Computed values

formula & space group & method & minimum distance from Ca to its nearest neighbors [Å] & longest Ca–neighbour distance in the first coordination sphere [Å] \\
\hline
europium calcium manganese phosphide EuCaMn$_4$P$_4$ & P2/m, #10 & PBE & 2.901 & 2.915 \\